## CsAgGe2Cl6 [Pa-3], (100) surface
r²SCAN results
valence band maximum below the vacuum level: 7.00 eV

## spinel ZnRh₂O₄, (111) surface plane
r²SCAN results
valence band maximum below the vacuum level: 4.19 eV

## Li₅Cu₄V₃S₁₂ [#16], (010) surface plane
r²SCAN results
valence band maximum below the vacuum level: 5.21 eV

## Rb₂BaPb₂UO₉ [#165], (101̄0) surface plane
r²SCAN results
valence band maximum below the vacuum level: 5.90 eV

## YSiS3 [R-3], (0001) surface
r²SCAN results
valence band maximum below the vacuum level: 6.63 eV

## HF [#36], (110) surface plane
r2SCAN+rVV10 results
valence band maximum below the vacuum level: 10.44 eV

## SiO(SO3) [Pnma], (001) surface
r2SCAN+rVV10 results
valence band maximum below the vacuum level: 7.00 eV

## V2O5 [I4/mmm], (110) surface
r2SCAN+rVV10 results
valence band maximum below the vacuum level: 7.10 eV